Simulation summary

With r2SCAN+rVV10, we obtain for LaNi3B [Imma] a V/N of 14.2 Å³ per atom.